Computed values

Compound & Symmetry & Functional & States at the Fermi level [per eV per atom] \\
\hline
La4RhSi3 & Pmm2 & r2SCAN meta-GGA & 0.75 \\
V2ZrP & Cmcm & r2SCAN meta-GGA & 0.46 \\
CuIrZr & Cmcm & r2SCAN meta-GGA & 0.59 \\
Ti3Pt2In3 & P-62m & r2SCAN meta-GGA & 0.34 \\
BiAuSb & C2 & r2SCAN+rVV10 & 0.32 \\
GaRh2Si & P4/mmm & r2SCAN meta-GGA & 0.31 \\
CuSc2Sb4 & P-4m2 & r2SCAN meta-GGA & 0.37 \\
AlAuCu4 & C2/m & r2SCAN meta-GGA & 0.30 \\
BiPtBa & P-6m2 & r2SCAN+rVV10 & 0.65 \\
PtRhMn2 & I4/mmm & r2SCAN meta-GGA & 1.01 \\
Sc8CP3Se3 & R-3m & r2SCAN meta-GGA & 0.58 \\
KZn3C4O12 & R32 & r2SCAN meta-GGA & 0.28 \\
In6Ir4Sr & I-42m & r2SCAN meta-GGA & 0.64 \\
CoFe2P & I-4 & r2SCAN meta-GGA & 0.62 \\
Rh8Ta & I4/mmm & r2SCAN meta-GGA & 0.96 \\
Sn3InRh4La2 & P-4m2 & r2SCAN meta-GGA & 0.68 \\